Computed values

rSCAN gives the (111) face of vacancy-ordered double perovskite rubidium hexachlorostannate (thickness t = 17.5 Å) (remark: doubtful: it includes the strain energy of another functional's geometry) an E_surf of 0.08 J m-2.
PBEsol predicts that the (001) face of Ni₂GeSi [No. 11] (thickness t = 5.7 Å) has an E_surf of 1.59 J m-2.
PBE+rVV10L predicts that the (100) face of WRuN [No. 129] (thickness t = 4.2 Å) (remark: doubtful: it includes the strain energy of another functional's geometry) has an E_surf of 2.50 J m-2.
r2SCAN gives the (100) surface of YNi2B2C [I4/mmm] (7.1 Å film) (remark: doubtful: it includes the strain energy of another functional's geometry) an E_surf of 2.35 J m-2.